Compound, Case, Theory, Remark, Result
hydroxylated alpha-phase Al2O3 (0001) with 15.3 × 10¹⁴ bridging OH groups per cm², "O atom (bonded to W; accepting an H bond from O) of intact adsorbed WOCl4, surface concentration Γ = 0.73 nm⁻²", HSE06 ΔSCF on r2SCAN+rVV10 geometries, "its lab check passed, but had no case like this; a bond of the surface opens; less sure, as electrons probably drifted into a level that the hole pulls down", "core-level O 1s binding energy (from the vacuum level of the adsorbate-free surface, calibrated to one measured line) 535.78 eV; core-level O 1s binding-energy shift (relative to the substrate's own line) 1.63 eV"
amorphous Al2O3 between W(110) electrodes with 6.2 more O per nm², W atom (bonded to 2 O at 2.10 to 2.17 Å and 7 W at 2.64 to 3.19 Å; bonded to the added O; in the electrode's outer plane) at interstitial O (1.4 Å outside the electrode's outer plane) in a stack, LAK ΔSCF on r2SCAN geometries, "atoms' shifts narrowly missed their lab check; one small model of the interface; the stack has a lower, rebuilt form", core-level W 4f binding-energy shift (relative to the same atom without the defect) 0.34 eV
individual Nb atom on the (0001) surface of Ti, -, r2SCAN+rVV10, this method missed its lab check on barriers; functionals disagree on its spin, hopping diffusion barrier in the easiest direction 0.032 eV
the reaction Pt(MeCp)(CH3)3(g) + 26 H2O2(g) → Pt(s) + 9 CO2(g) + 34 H2O(g), -, optB88-vdW//rev-vdW-DF2, "this method missed its lab check, putting depositions too far uphill", electronic reaction energy -81.18 eV; reaction free energy with each gas at 1 bar (200 °C) -91.75 eV; reaction free energy with each gas at 1 bar (300 °C) -93.85 eV; reaction free energy with each gas at 1 bar (400 °C) -95.89 eV
"AlN(10-10), with one NH2 on each top Al and one H on each top N", "band of the Al-N stretch of NH2 bonded to Al (one mode per cell) at the reacting site after the step N-H* + SiMe3(NMe2) → N-SiMe3* + HNMe2, 0.9 nm² cell", r2SCAN+rVV10, not checked against measurements; the product may have lower forms, "infrared intensity (per cell, field normal to the surface) 22 km/mol"
otherwise adsorbate-free GaAs(110) surface, "reaction CH3* + H* → CH4(g) (recombinative desorption) at two top atoms that face each other across a trough (Ga-CH3 and As-H), surface supercell of 1.35 nm²", transition-state theory on RPBE//r2SCAN+rVV10, r2SCAN+rVV10 missed its lab check on barriers, log10 of the rate constant of crossing the barrier in s⁻¹ (400 °C) 4.0; log10 of the rate constant of crossing the barrier in s⁻¹ (550 °C) 5.6; log10 of the rate constant of crossing the barrier in s⁻¹ (700 °C) 6.7
As vacancy near the pseudomorphic In0.5Ga0.5P/GaAs(001) interface, "4.9 Å into the GaAs from interface 1, at a site bonded to 4 Ga, Fermi level at the VBM of GaAs, against grey As", HISS, one site in one model; the defect moves or rebonds away from this site; not converged with the cell's size; not checked against measurements, formation energy (charge -2) 6.55 eV; formation energy (charge -3) 7.36 eV
Mo((CH3)3CNH)((CH3)3CN)N adsorbed on Mo/N-terminated β-Mo2N(001), -, rev-vdW-DF2, -, shortest bond from adsorbate Mo to surface Mo 2.69 Å; shortest bond from adsorbate N to surface Mo 1.97 Å; longest C-C bond length within the adsorbate 1.54 Å; longest Mo-N bond length within the adsorbate 2.14 Å; longest C-N bond length within the adsorbate 1.50 Å